Calculated properties

Compound & Symmetry & Case & Theory & Result \\
\hline
GeSi₃O₈ & Cmmm, #65 & (001) plane strained biaxially by +2.4% & GLLB-SC & computed direct gap E_g,dir 6.132 eV \\
MgHfOs₂C₄ & P4mm, #99 & - & RPBE & near-Fermi-level density of states (DOS, window half-width ≈ 0.2 eV) 0.500 states/eV per atom \\